DFT results

crystal  case  theory  remark  result
Si0.5Ge0.5(100), with OH on each dimer's Si and H on its Ge, on alternate sides of the row  surface Ge atom (bonded to H and 2 Ge, and to Zn of the adsorbate; 1.4 Å below the adsorbate-free surface's top heavy atom) beside reacted ZnEt2 (split into C2H5Zn (on Ge and O) and C2H5 (on Si)), coverage 0.82 per nm²  HSE06 ΔSCF on r2SCAN+rVV10 geometries  its lab check passed, but had no case like this; one random arrangement of the alloy; a 3p hole stands in for the 3d one; other products may be lower  BE(Ge 3d5/2) relative to E$_{vac}$ of the surface prior to adsorption (single-line experimental calibration) 33.35 eV; Ge 3d5/2 binding energy shift relative to the substrate peak -0.07 eV
beta-N$_{4}$Si$_{3}$  point defect Sc$_\text{Si}$, charge 0, spin 1/2, about Cs symmetry, nucleus: Si with 4 N at 1.71 to 1.74 Å, 1.74 Å from the atom with the most spin, the lower in isotropic coupling's size of 2 such  DD-PBE0 on HSE06 geometries  the isotropic part lacks core polarization  ²⁹Si isotropic hyperfine coupling constant 24.2 MHz; anisotropic ²⁹Si hyperfine constant b (A∥ = a + 2b) 0.33 MHz